Calculated properties

We ran ωB97M-V//r2SCAN+rVV10 on the ligand transfer F* + SiCl(CH3)3 → Cl* + SiF(CH3)3, which hands Cl to a top Al atom (originally bonded to 3 O and 3 F) on fluorinated α-Al2O3(0001) with 15.3 F/nm² (1.37 nm^2 surface supercell) (remark: not checked against measurements) and found that its binding energy of the reactant on the surface before reaction (negative if bound) is -0.35 eV and its energy of the separated products relative to the separated reactants, in the most stable surface configuration found is 0.69 eV.
We ran HSE06-D3(BJ)//r2SCAN+rVV10 with a CCSD(T) cluster correction on the reaction O-H* + ZnMe2 → O-ZnMe* + CH4 (first ligand exchange) on hydroxylated α-cristobalite SiO2(101) (single silanols, 4.9 OH/nm²) (slab area 1.63 nm² per cell) (remark: not checked against measurements) and found that its reactant E_ad (negative for exothermic adsorption) is -0.61 eV, its energy of the separated products relative to the separated reactants is -1.40 eV, its reaction energy ΔE from non-interacting reactants to adsorbed products, desorption not included is -1.58 eV and its energy required to desorb the gaseous product is 0.18 eV.